r2SCAN+rVV10 gives the reaction SiF4(g) → SiF3* + F* (dissociative adsorption) at two bonded surface atoms (bare Si and bare Si) on otherwise H-covered Si(110) (1.25 nm² cell) (remark: this method missed its lab check on barriers) a barrier height ΔE‡ referenced to the adsorbed reactant state of 0.46 eV, a ΔE‡ relative to separated reactants of 0.20 eV, a reverse barrier of 2.15 eV and a largest energy rise from any state to any later state along the reaction coordinate of 0.46 eV.
ωB97M-V//r2SCAN+rVV10 predicts that the etch step (*O)2Si(OH)2 + H2O(g) → (*O)Si(OH)3 + *OH (H2O breaking the Si-O back bond, with a neighbouring group of the surface as the proton's relay) on amorphous SiO2 with 4.1 OH per nm² (at a site where one Si atom starts bonded to O at 1.60, O at 1.63, O at 1.64, O at 1.64 Å, 1.45 nm² cell) (remark: r2SCAN+rVV10 missed its lab check on barriers; a higher saddle may lie on the way; one patch of a glass that a learned potential made; one site of one small amorphous model; the surface is metastable, as it has a lower form) has an intrinsic barrier from the adsorbed state of 2.26 eV, an energy of the transition state relative to the isolated reactants of 1.63 eV and a reverse barrier of 1.82 eV.